{"compound": "CaMgPb intermetallic", "space_group": "P4/nmm", "system": "2 GPa", "method": "DFT (r2SCAN)", "remark": "without LO-TO splitting", "highest-frequency Γ mode without LO–TO splitting [cm⁻¹]": 267}
{"compound": "MgCdSeS", "space_group": "P1", "method": "rev-vdW-DF2", "remark": "doubtful", "harmonic average of the effective mass of holes over crystal directions [m0]": 0.500}